{"compound": "W₃Ti₂CN₄", "space_group": "P3m1", "method": "r²SCAN", "energy of formation [eV/atom]": -0.9}